DFT results

| Crystal | Space group | System | Functional | Remark | Isotropic HFCC of magnesium-25 [MHz] | Axial component b of the ²⁵Mg hyperfine tensor (A_∥ = A_iso + 2b) [MHz] |
|---|---|---|---|---|---|---|
| MgO | Fm-3m | N on O's site next to Na on Mg's site, charge +1, spin 1/2, about Cs symmetry, nucleus: Mg with 5 O at 1.92 to 2.17 Å and 1 N at 1.96 Å, 1.96 Å from the atom with the most spin | HSE06 hybrid DFT | this charge is never the stable one; the isotropic part lacks core polarization | 2.49 | -0.29 |